formula & symmetry & theory & lowest optical phonon at the zone centre (negative if imaginary) [cm⁻¹] \\
\hline
trigonal HfCdN$_{2}$ & P3m1, no. 156 & DFT-LDA & 63.48 \\
Nb2SiC & P63/mmc & SevenNet-l3i5 (machine-learned potential) & 88.16 \\
trigonal FeNaRb$_{2}$H$_{6}$ & P-3m1, no. 164 & BEEF-vdW & -59.12 \\
orthorhombic TlBa$_{2}$P$_{2}$ & Cmc2$_{1}$, no. 36 & PET-OMat-S (machine-learned potential) & 38.37 \\